First-principles data

* ordered Ga0.625Al0.375P0.75As0.25 in Cm, Zn_Al (next to 3 As and 1 P), 1 in 6: LDA (remark: doubtful: it includes the strain energy of another functional's geometry) substitution energy 1.19 eV
* Ti3Cu2O in P4132, Mn_Cu, 1 in 8: r²SCAN+rVV10 (remark: doubtful: it includes the strain energy of another functional's geometry) substitution energy -0.16 eV